Calculated properties

O diffusion along the bcc Ta Σ3[1-10](111) STGB; PBEsol (remark: the same calculation in r2SCAN missed its lab check); segregation energy relative to the most stable site in bulk Ta (negative = favourable): -0.62 eV